Computed values

* Ag$_2$ZnSnO$_4$ in C2/m, (010) slab, 6.4 Å thin film: DFT-PBE ionization energy 5.43 eV
* CaZn$_2$Sb$_2$ in P$\bar{3}$m1, (11$\bar{2}$0) slab, 6.7 Å thin film: DFT-PBEsol ionization energy 4.00 eV